First-principles data

wurtzite AlN in P63mc, Os on Al's site, charge -1, spin 1, about C3v symmetry, nucleus: Al with 4 N at 1.88 to 1.90 Å, 5.42 Å from the atom with the most spin, mean of 3 alike
functional: PBEsol on HSE06 geometries
remark: the isotropic part lacks core polarization
isotropic ²⁷Al hyperfine coupling a: 2.64 MHz
axial ²⁷Al hyperfine coupling b (A∥ = a + 2b): 0.19 MHz

alpha-aluminum(III) oxide, Co interstitial, charge +2, spin 3/2, about Ci symmetry, nucleus: Al with 6 O at 1.81 to 2.08 Å, 2.84 Å from the atom with the most spin, mean of 2 alike
functional: DD-PBE0 on HSE06 geometries
remark: the isotropic part lacks core polarization
isotropic ²⁷Al hyperfine coupling a: 0.61 MHz
axial ²⁷Al hyperfine coupling b (A∥ = a + 2b): 0.83 MHz